DFT results

Compound; Space group; System; Method; Remark; Result
HfZrN2; P4/mmm; -; optB88-vdW; -; "density of states N(E) averaged over approximately EF ± 0.2 eV 0.309 states/eV per atom; ⟨vF⟩ 10.09 10⁵ m/s"
MoSi2-type Ti2Zn; -; (0 0 1) surface plane, 5.4 Å thin film; PBEsol; -; density of states N(E) averaged over approximately EF ± 0.2 eV 2.586 states/eV per atom
ZrTa2C3; P-3m1; (10-10) surface plane, 11.1 Å thin film; WC; -; density of states N(E) averaged over approximately EF ± 0.2 eV 0.280 states/eV per atom
gold monoselenide; C2/m; (0 1 0) surface plane, 3.7 Å thin film; LDA; -; density of states N(E) averaged over approximately EF ± 0.2 eV 0.206 states/eV per atom
FeCoNi; Imm2; (0 1 0) surface plane, 8.7 Å thin film; LDA; -; "density of states N(E) averaged over approximately EF ± 0.2 eV 1.421 states/eV per atom; spin polarisation near the Fermi level -36.89 %; highest spin moment of any atom 2.611 Bohr magnetons"
ferrous selenide; P4/nmm; -; PBEsol; doubtful; "density of states N(E) averaged over approximately EF ± 0.2 eV 0.751 states/eV per atom; ⟨vF⟩ 2.488 10⁵ m/s"
CoRhAl; P3m1; -; revPBE; -; "density of states N(E) averaged over approximately EF ± 0.2 eV 0.882 states/eV per atom; ⟨vF⟩ 2.970 10⁵ m/s; spin polarisation near the Fermi level -37.39 %; highest spin moment of any atom 1.018 Bohr magnetons"
rocksalt niobium(IV) carbide; Fm-3m; (1 1 0) surface plane, 12.6 Å thin film; WC; -; density of states N(E) averaged over approximately EF ± 0.2 eV 0.443 states/eV per atom
CoNiAl2; Pmc21; (0 1 0) surface plane, 14.8 Å thin film; PBEsol; -; density of states N(E) averaged over approximately EF ± 0.2 eV 0.583 states/eV per atom
C11b moly disilicide; -; (0 0 1) surface plane, 7.8 Å thin film; vdW-DF-cx; -; density of states N(E) averaged over approximately EF ± 0.2 eV 0.466 states/eV per atom
B19 MoPt; -; (1 0 0) surface plane, 11.2 Å thin film; PBE; -; density of states N(E) averaged over approximately EF ± 0.2 eV 0.969 states/eV per atom
ZrTiVN3; P3m1; -; PBEsol; -; "density of states N(E) averaged over approximately EF ± 0.2 eV 0.494 states/eV per atom; modulus of rigidity (Hill average) 173.5 GPa; modulus of elasticity (Hill average) 434.7 GPa; c11 498.5 GPa; c12 153.2 GPa; c13 214.1 GPa"
AgAl5; C2/m; (100) surface, 14.0 Å film; r2SCAN; -; density of states N(E) averaged over approximately EF ± 0.2 eV 0.369 states/eV per atom
MgLu; P-6m2; (11-20) surface, 4.9 Å film; PBEsol; doubtful; density of states N(E) averaged over approximately EF ± 0.2 eV 1.234 states/eV per atom
GaAl5; C2/m; -; r2SCAN; -; density of states N(E) averaged over approximately EF ± 0.2 eV 0.379 states/eV per atom
AuPdSn2; P-3m1; -; PBE; -; "density of states N(E) averaged over approximately EF ± 0.2 eV 0.387 states/eV per atom; ⟨vF⟩ 8.967 10⁵ m/s"
1T-nickel ditelluride; P-3m1; (10-10) surface plane, 16.6 Å thin film; PBEsol; doubtful; density of states N(E) averaged over approximately EF ± 0.2 eV 0.579 states/eV per atom
PbSi2; P3m1; -; rev-vdW-DF2; -; density of states N(E) averaged over approximately EF ± 0.2 eV 0.103 states/eV per atom
silver subfluoride (Ag2F); -; -; LDA; -; density of states N(E) averaged over approximately EF ± 0.2 eV 0.129 states/eV per atom
metallic rhodium; -; (0 0 1) surface plane, 9.6 Å thin film; PBE; -; density of states N(E) averaged over approximately EF ± 0.2 eV 1.606 states/eV per atom
hcp magnesium metal; -; (0001) surface plane, 15.5 Å thin film; PBEsol; -; density of states N(E) averaged over approximately EF ± 0.2 eV 0.420 states/eV per atom
Ru2Cu3Al5; C2/m; (1 1 0) surface plane, 11.9 Å thin film; BLYP; -; density of states N(E) averaged over approximately EF ± 0.2 eV 0.384 states/eV per atom
CoNiCuAl3; Amm2; -; vdW-DF-cx; -; density of states N(E) averaged over approximately EF ± 0.2 eV 0.433 states/eV per atom
orthorhombic lithium superoxide; -; (0 0 1) surface plane, 6.6 Å thin film; PBE; -; density of states N(E) averaged over approximately EF ± 0.2 eV 0.797 states/eV per atom